Q: What does DD-r²SCAN give for a Li–F defect pair (LiZn–FO) in monoclinic InGaZnO$_{4}$ (IGZO) [P2/m] (with its cations ordered, in its lowest form at each charge) (remark: not checked against measurements)?
A: The relaxation volume of the defect with charge +1, electron chemical potential at the VBM is 1.8 Å3 and the relaxation volume for q = +1, E$_{F}$ at the CBM is 5.5 Å3.

Task: estimate the RPBE result for a single tungsten adatom on the (321) surface of body-centered cubic tungsten (in a larger cell of 144 sites, ideal cut) (remark: the same calculation in r2SCAN missed its lab check).
Answer: diffusion barrier E$_{m}$ along [-111] 0.94 eV

Task: estimate the optB88-vdW//rev-vdW-DF2 result for the reaction Ti(CH3CH(CH3)O)2* + H* → Ti(CH3CH(CH3)O)* + CH3CH(CH3)OH* on N/Ti-terminated TiN(100) (remark: the same calculation in rev-vdW-DF2 missed its lab check).
Answer: barrier height from the separately adsorbed reactants 2.46 eV

Q: What does transition-state theory on rev-vdW-DF2//r²SCAN+rVV10 give for tetrakis(dimethylamido)hafnium adsorbed on a full inhibitor layer of acetylacetone (enol) (bound by Hacac + OH* → C5H7O2* + H2O; 3.3 per nm²) on a-HfO$_{2}$ (6.7 OH/nm²) (1.19 nm² cell, gas at 10 Pa) (remark: not checked against measurements; one patch of a glass that a learned potential made; with estimated vibrations)?
A: The lg θ$_{eq}$ for molecular adsorption at 250 °C, with no reactions considered is -10.0.

Q: What does DFT-PBEsol give for a supported Mo5 cluster on SiO$_{2}$(101) in the α-cristobalite phase (NH$_{2}$ density 4.9 nm⁻²) (unreacted with the surface) (remark: the same calculation in r2SCAN+rVV10 missed its lab check; may include a change of the surface itself; rests on an intact structure that is metastable against reacting with the surface; the surface is metastable, as it has a lower form)?
A: The energy of the heaped or upright form less the flat-lying form is -1.57 eV.

Task: estimate the LAK with a full core hole on r²SCAN geometries result for an O atom (of a hydroxyl; neighbours Ga at 1.88 Å (which has 4 O), Zn at 2.04 Å (4 O); H at 0.981 Å; 0.98 Å from the defect) at interstitial H (charge +1; as a hydroxyl; nearest metals Ga at 2.3 Å, Zn at 2.4 Å, Ga at 2.7 Å, Zn at 2.9 Å and Ga at 3.6 Å) in non-crystalline In–Ga–Zn oxide with [In]:[Ga]:[Zn] = 1:1:2 (remark: such values missed their lab check; a learned potential made the glass).
Answer: oxygen K-edge absorption threshold shift ΔE relative to the same atom in the absence of the defect 1.69 eV and O K-edge XANES centroid shift (same atom, with defect minus without) 0.33 eV

Q: What does r²SCAN-D4//ωB97X-D3(BJ) give for the TiF$_{3}$ + NH$_{2}$ dissociation channel of the isolated TiF$_{3}$(NH$_{2}$) molecule (remark: not checked against measurements)?
A: The bond dissociation energy at 0 K is 3.66 eV.

Q: What does optB88-vdW//rev-vdW-DF2 give for F-precovered Ir(111) (11.6 F per nm²) with adsorbed Si$_{2}$H$_{6}$ (1.03 nm² cell) (remark: the same calculation in rev-vdW-DF2 missed its lab check on clean surfaces; a pose with a barely broken bond is lower; an adsorbate has partly split; an adsorbed state may be short-lived; it may split as it lands)?
A: The adsorption energy E$_{ads}$ (negative = bound) is -3.40 eV.